AlN, lead-for-aluminum substitution, 6.25% Pb doping, +1% biaxial strain in the (0001) plane | PBEsol | lattice constant a 3.138 Å | lattice constant c 5.085 Å | mean distance from the doped site to its 4 nearest neighbours 2.252 Å | change in volume per atom 2.533 %
TiNbB₄ in No. 191 | PBEsol | lattice constant a 3.059 Å | lattice constant c 6.461 Å
HfTaS₂Se₂ in No. 6, freestanding sheet, 1 ML | optB88-vdW | formation energy -1.24 eV per atom
SrPbTi2O6 in Pmm2, Sn substituting for Ti, 1 in 8 | r2SCAN | lattice constant a 3.925 Å | lattice constant b 7.867 Å | lattice constant c 4.040 Å | mean distance from the doped site to its 6 nearest neighbours 2.046 Å | change in volume per atom 0.841 %